HSE06 run on (11-20)-oriented RaGaAs surface (P3m1, no. 156), 10.9 Å film finished: calculated band gap = 0.43 eV
LDA run on NiPtAl4 (P4/mmm, no. 123) finished: calculated band gap = 0.00 eV
r2SCAN+rVV10 run on (11-20)-oriented 1T-palladium diselenide surface (P-3m1, no. 164), 7.5 Å film finished: calculated band gap = 0.00 eV [lab value: bulk PdSe2 (Pbca): band gap 0.4 eV (thermal gap)]
PBEsol+DMFT run on (11-20)-oriented Ni3Fe surface (R-3m, no. 166), 4.9 Å film finished: calculated band gap = 0.00 eV
PBEsol run on Mn3Ga, film, in (10-10) orientation,, about 9 Å thick (remark: not the ground state; doubtful) finished: calculated band gap = 0.00 eV
HSE12 run on Pd2PTe3 (P-3m1, no. 164) finished: calculated band gap = 0.00 eV
DD-RSH-CAM run on Cs2GeF2Br2Cl2 (Fmmm, no. 69) finished: calculated band gap = 6.25 eV
LDA run on (100)-oriented Ba2CaS3 surface (Immm, no. 71), 8.6 Å film finished: calculated band gap = 2.27 eV
HLE16 run on Ag8SiGe3S12 (P1, no. 1) finished: calculated band gap = 2.34 eV
r2SCAN+SOC run on (100)-oriented PtAu surface (Cmmm, no. 65), 8.3 Å film finished: calculated band gap = 0.00 eV [lab value: bulk Au0.5Pt0.5 (alloy): band gap 0 eV (metallic, no gap)]
HSE06 run on Pd4Cu3Ga2 (P-3m1, no. 164) finished: calculated band gap = 0.00 eV
HSE06 run on In5PAs2Sb2 (I-4m2), (100) surface, 4.4 Å film finished: calculated band gap = 1.52 eV